## amorphous SiO2 with 4.1 OH per nm², etch step (*O)2SiF2 + HF(g) + NH3(g) → (*O)SiF3 + *OH + NH3(g) (HF breaking the Si-O back bond, with NH3 as the proton's relay), at a site where one Si atom starts bonded to F at 1.58, F at 1.58, O at 1.59, O at 1.61 Å, 1.45 nm² cell
r²SCAN+rVV10 results
remark: not checked against measurements; a better way to the gas may need less; one patch of a glass that a learned potential made; one site of one small amorphous model; the product is barely a minimum; the reference surface relaxed to a lower form; the surface is metastable, as it has a lower form
energy change on desorption of the gaseous product: 0.85 eV

## GaN(000-1) surface with hydrogen adatoms, reaction AlCl3(g) + H* → AlCl2* + HCl(g) (exchange with a surface group; the molecule's Cl atom bonds to the surface group's H atom, and the rest of the molecule stays on the surface) at a surface N atom, H on 3 of every 4 surface atoms, 1.05 nm² slab cell
ωB97M-V//r²SCAN+rVV10 results
remark: not checked against measurements
adsorption energy of the reactant before it reacts (negative values mean binding): -3.63 eV
E(separated products) − E(separated reactants): -0.55 eV

## V adatom on V(110)
RPBE results
remark: the same calculation in r2SCAN+rVV10 missed its lab check on metal adatoms; functionals disagree on its spin; the slab's magnetism may be an artefact
E_b of the adatom relative to the free atom (negative = bound): -4.122 eV

## FSG (SiOF) with 7 at.% F (modeled as Si36F8O68), reaction Si-O + H2S → Si-SH + H-O of one molecule with one Si-O bond, at one 1.62 Å bond picked for a low transition state, with the attacked Si bonded to 1 F and 3 O, and the leaving O to 2 Si at an angle of 122° to the bond, in the product
r²SCAN+rVV10 results
remark: the glass is a bond-switching model
distance of the departing oxygen atom from the attacked silicon atom: 2.17 angstrom
Si(attacked)–S(molecule) distance: 2.12 angstrom
interatomic distance between the reacting molecule's S and the migrating H: 2.69 angstrom
O(leaving)–H(transferred) distance: 0.97 angstrom